Relaxed structures from a DFT study of gaseous Cu(OH)(iPr-amd); name: (N,N'-diisopropylacetamidinato)(hydroxo)copper

They can include metastable forms and fragments. An ion may have rearranged or come apart. Learned potentials proposed many of the starting structures.

The cation of Cu(OH)(iPr-amd) (8 C, 1 Cu, 18 H, 2 N and 1 O atoms, charge +1, triplet), relaxed in ωB97X-D3(BJ):
30
pbc="F F F"
Cu 0.313 0.299 1.77
O 0.805 0.852 3.35
H 0.693 0.319 4.148
C 2.833 -1.944 0.693
C 2.112 -1.235 -0.448
C 2.976 -0.146 -1.104
N 0.922 -0.592 0.085
C -0.212 -0.348 -0.575
C -0.547 -0.708 -1.986
N -1.016 0.296 0.281
C -2.344 0.799 -0.023
C -3.23 0.61 1.206
C -2.197 2.279 -0.414
H 2.19 -2.705 1.159
H 3.734 -2.445 0.312
H 3.142 -1.22 1.464
H 1.805 -1.967 -1.214
H 2.449 0.347 -1.935
H 3.262 0.616 -0.364
H 3.893 -0.605 -1.501
H -1.377 -1.432 -2.002
H -0.871 0.188 -2.536
H 0.312 -1.148 -2.506
H -2.755 0.237 -0.878
H -2.822 1.167 2.064
H -4.241 0.989 0.998
H -3.311 -0.453 1.48
H -3.191 2.69 -0.642
H -1.765 2.856 0.418
H -1.559 2.406 -1.301

The anion of Cu(OH)(iPr-amd) (8 C, 1 Cu, 18 H, 2 N and 1 O atoms, charge -1, singlet), relaxed in ωB97X-D3(BJ):
30
pbc="F F F"
Cu 2.727 1.021 -1.013
O 4.475 1.508 -1.292
H 5.051 0.749 -1.157
C -1.249 -1.616 2.439
C -1.486 -0.201 1.89
C -2.989 0.084 1.789
N -0.896 -0.061 0.576
C 0.306 0.437 0.44
C 1.135 0.914 1.628
N 0.9 0.589 -0.76
C 0.114 0.169 -1.917
C 0.555 0.939 -3.162
C 0.227 -1.344 -2.136
H -0.172 -1.819 2.542
H -1.727 -1.762 3.426
H -1.662 -2.357 1.734
H -1.074 0.516 2.631
H -3.158 1.108 1.419
H -3.451 -0.611 1.067
H -3.496 -0.029 2.764
H 1.252 0.119 2.381
H 2.133 1.233 1.297
H 0.646 1.77 2.121
H -0.948 0.395 -1.716
H 1.612 0.732 -3.4
H -0.059 0.658 -4.036
H 0.459 2.025 -2.999
H -0.391 -1.678 -2.989
H 1.278 -1.618 -2.337
H -0.11 -1.873 -1.232
